DFT results

gas-phase dissociative ionization e⁻ + Nb(NtBu)Cl3 → Nb(NtBu)Cl2⁺ + Cl + 2 e⁻ / B2GP-PLYP-D3(BJ)//ωB97X-D3(BJ) (remark: not checked against measurements) / thermochemical threshold at 0 K 12.12 eV
interstitial H in amorphous Ga-Zn oxide (Ga:Zn = 1:2), charge +1, as a hydroxyl whose O is bonded to Ga at 1.88 Å, Zn at 1.99 Å, with the next O 1.73 Å from H / r2SCAN (remark: a learned potential made the glass; this method's wavenumbers just missed their lab check) / harmonic wavenumber of the O–H stretching mode 3245 cm⁻¹ / interatomic distance of the O–H bond 0.989 Å / q$_{Bader}$(H) 0.62 e
solid Sc(iPr-guan)3, molecular crystal in the P-1 structure, primitive cell of 2 formula units / rev-vdW-DF2 (remark: this method missed its lab check on differences between like compounds; probably too high, as the crystal has no thermal expansion or disorder) / sublimation entropy ΔS$_{sub}$ at 298 K and 1 bar 244 J/(mol K)
HBr on a (2×2)-O overlayer at hcp hollows on Ru(0001), θ_O = 1/4 ML, molecular adsorption, coverage 0.99 nm⁻² / r²SCAN+rVV10 (remark: at best metastable, as a reacted form is lower in r2SCAN+rVV10) / closest bonding distance of adsorbate Br to surface Ru 2.65 Å / d$_{min}$(H···O) for Br-H···O hydrogen bonds donated by the adsorbate 1.98 Å / largest Br-H bond length change upon adsorption 0.036 Å
initially clean Cu(100) after adsorption of 7.9 I atoms per nm², removal of one surface atom as Cu(g), 1.01 nm² surface cell / r²SCAN+rVV10 (remark: not checked against measurements; a rebuilt layer, which a real surface needn't reach; an upper bound) / ΔE$_{rem}$ (minimum over sites found, any ligands supplied by the surface) 4.19 eV
Li adatom on suspended graphene with a double vacancy in which 4 of the edge carbons are substituted by O / r²SCAN+rVV10 (remark: this method missed its lab check) / −ΔE$_{ads}$ at the most stable site, relative to the free atom 2.82 eV / relative energy of the deepest site (zero: Li atom in its bulk) -1.20 eV / energy at the global minimum site vs. adatom on the pristine sheet -1.44 eV
HfO2 on Si(001), model's 3 Hf atoms bonded to five O in the amorphous HfO2 in a stack / PBEsol on HSE06 geometries (remark: atoms' shifts narrowly missed their lab check; one small model of the interface; the frozen core made Hf's shifts 21% too large in test molecules) / average initial-state binding-energy shift ΔE$_{B}$ of the Hf 4f level from its mean in the interior of the amorphous HfO$_{2}$ 0.07 eV / lowest initial-state Hf 4f BE shift with respect to the average line position inside the a-HfO$_{2}$ -0.48 eV / highest initial-state Hf 4f binding energy shift with respect to the average inside the a-HfO$_{2}$ 0.37 eV
amorphous In-Ga-Zn-O (In:Ga:Zn = 3:2:1), Ga atom (bonded to 4 O at 1.81 to 1.86 Å), quenched structure 1, no defects / HSE06 on r²SCAN geometries (remark: such values missed their lab check; a learned potential made the glass) / ⁷¹Ga C_Q 12.0 MHz
zinc-blende SiGe, Ni at an interstitial site (Ni$_{\mathrm{i}}$), ordered alloy phase, net charge 0 / r2SCAN (remark: such values missed their lab check; one k-point can split like atoms by about 0.3 eV; the frozen core may make Si's shifts 10 to 20% too large) / Si 2p core-electron binding energy shift ΔCEBE referenced to defect-free bulk (initial-state model, mean of 3 atoms at a distance of 2.3 Å from the defect centre) -0.02 eV / initial-state Si 2p core-level binding energy shift relative to the pristine crystal for an atom 3.3 Å from the defect center 0.02 eV / Si 2p core-electron binding energy shift ΔCEBE referenced to defect-free bulk (initial-state model, mean of 3 atoms at a distance of 3.9 Å from the defect centre) -0.02 eV / Si 2p core-electron binding energy shift ΔCEBE referenced to defect-free bulk (initial-state model, mean of 2 atoms at a distance of 4.5 Å from the defect centre) 0.07 eV / initial-state Si 2p core-level binding energy shift relative to the pristine crystal for an atom 4.6 Å from the defect center 0.06 eV
gaseous GeCl3(dmae)⁻, doublet, rearranged, anion of: trichloro(2-dimethylaminoethoxy)germane / ωB97X-D3(BJ) / q$_{Hirshfeld}$(Ge) 0.30 e / least positive chlorine partial atomic charge (Hirshfeld) -0.35 e / highest Hirshfeld charge on any Cl atom -0.29 e / Hirshfeld atomic spin population of germanium 0.43 / lowest Hirshfeld spin population on a single Cl atom 0.09 / max. Hirshfeld spin on any one Cl atom 0.19
alpha-quartz SiO$_{2}$, Li incorporated on the Si sublattice (Li$_{\mathrm{Si}}$) / r2SCAN (remark: this charge state isn't settled) / Q$_{Bader}$(Li), q = +3 0.91 e / Q$_{Bader}$(Li), q = +2 0.90 e / Q$_{Bader}$(Li), q = 0 0.90 e / Q$_{Bader}$(Li), q = -3 0.89 e
amorphous SiCN:H dielectric whose H atomic fraction is 39% (represented by Si$_{36}$N$_{22}$C$_{28}$H$_{54}$), reaction Si-H + CH3OH → Si-OCH3 + H2 of one molecule with one Si-H bond, at one 1.49 Å bond picked as typical, with the attacked Si bonded to 1 H, 2 N and 1 C, and the leaving H to 1 Si, in the product / r²SCAN+rVV10 (remark: the glass is a bond-switching model) / distance of the molecule's oxygen atom from the attacked silicon atom 1.64 Å
the gas-phase dissociative ionization e⁻ + InCl3(NHMe2) → InCl2(NHMe2)⁺ + Cl + 2 e⁻ / PBE0-D3(BJ)//ωB97X-D3(BJ) (remark: not checked against measurements) / thermochemical threshold at 0 K 10.76 eV
gas-phase dissociative electron attachment e⁻ + AlMe(NCO) → Al(NCO)⁻ + CH3 / ωB97M-V//ωB97X-D3(BJ) (remark: not checked against measurements) / thermochemical threshold at 0 K 1.29 eV
TiB$_{2}$ (space group P6/mmm, No. 191), H$_{\mathrm{i}}$ diffusion, excluding tunneling effects, slowest principal axis of D, parallel to [001] / PBEsol + harmonic transition-state theory on rescaled r²SCAN geometries and vibrations (remark: not checked against measurements) / log10 of the diffusion coefficient in m²/s at 100 °C -27.8 / log10 of the diffusion coefficient in m²/s at 400 °C -18.0 / log10 of the diffusion coefficient in m²/s at 800 °C -13.5 / activation energy for diffusion from the Arrhenius slope at 400 °C 1.63 eV / log₁₀ of the diffusivity prefactor in m²/s at 400 °C -5.8
zinc-blende BP (space group F-43m, No. 216), Be incorporated on the B sublattice (Be$_{\mathrm{B}}$), net charge -1 e / HSE06 / radial distance R of the 4 nearest P atoms from Be 2.03 Å / stretching force constant between beryllium and each of its 4 nearest phosphorus atoms 10.0 eV/Å²
gaseous GaMe2(OSiH3), name: dimethyl(siloxo)gallium / binary-encounter-Bethe (BEB) theory on Hartree-Fock orbitals with an ωB97M-V threshold (remark: not checked against measurements) / Maxwellian electron-impact ionization rate coefficient at T$_{e}$ = 2 eV 2.3e-16 m³/s / Maxwellian electron-impact ionization rate coefficient at T$_{e}$ = 3 eV 2.2e-15 m³/s / Maxwellian electron-impact ionization rate coefficient at T$_{e}$ = 5 eV 1.6e-14 m³/s / Maxwellian electron-impact ionization rate coefficient at T$_{e}$ = 10 eV 9e-14 m³/s
non-crystalline Al$_{2}$O$_{3}$ with 7.2 surface OH groups per square nanometer, reaction [C3H4F3S]* + MoCl5 → Cl* + [C3H4F3S]MoCl4 at a full inhibitor layer of CF3C2H4SH (bound by CF3C2H4SH + OH* → C3H4SF3* + H2O; 2.7 per nm²), less one molecule per cell,, 1.11 nm² supercell / HSE06-D3(BJ)//r²SCAN+rVV10 (remark: not checked against measurements; from a constrained structure, not a true saddle; one patch of a glass that a learned potential made; the products lie above the transition state; the slab has a lower form) / transition-state energy relative to the separated reactants -1.50 eV
a C dangling bond (backed by three Si) near the interface of SiO2 on the polar faces of 4H-SiC (model 4), 0.8 Å into the 4H-SiC from interface 2, the C face, (000-1), of 4H-SiC against SiO2, total charge 0, reaction: C• + H2 → C-H + H / HSE06 (remark: one path at one site in one model; this method missed its lab check) / activation energy of the forward reaction 0.10 eV
pristine RuAl(110), C atom (bonded to O and 2 C, and to Ru of the surface; one of 2 alike) of intact adsorbed hexafluoroacetylacetone (enol), areal coverage of 1.00 per square nanometer / RPBE ΔSCF on r²SCAN+rVV10 geometries (remark: its lab check passed, but had no case like this) / BE(C 1s) relative to the Fermi edge with single-line experimental calibration 285.74 eV
amorphous In-Ga oxide (In:Ga = 1:2), Ga atom (bonded to 5 O; 3.84 Å from the defect) at an O vacancy (charge 0; the missing O was bonded to 1 In and 2 Ga; nearest metals Ga at 1.6 Å, Ga at 1.7 Å, In at 2.2 Å, In at 3.3 Å and Ga at 3.5 Å) / HSE06 on r²SCAN geometries (remark: such values missed their lab check; a learned potential made the glass) / ⁷¹Ga C_Q 19.1 MHz
second transition state in the aqueous cleavage of the Si-H bond of Si(OH)3-H by F⁻, 3 further explicit waters, etchant at 1 mol/L, associative path; at this point: Si-H breaks / B3LYP-D4/C-PCM / Si–H_LG distance (LG: leaving group) 2.318 Å / modulus of the imaginary frequency ω$_{i}$ 360 cm⁻¹
W(110) with adsorbed WI$_{4}$ / r²SCAN+rVV10//rev-vdW-DF2 (remark: the same calculation in rev-vdW-DF2 missed its lab check on binding energies; some starts fell apart, so it may be short-lived) / harmonic free energy of adsorption at 10 Pa and 200 °C -6.22 eV / harmonic free energy of adsorption at 10 Pa and 300 °C -5.92 eV / harmonic free energy of adsorption at 10 Pa and 400 °C -5.62 eV
gaseous ReO3Cl, name: chlorotrioxorhenium / B2GP-PLYP-D3(BJ)//ωB97X-D3(BJ) (remark: not checked against measurements; spin-contaminated) / vertical ionisation energy (VIE) 12.70 eV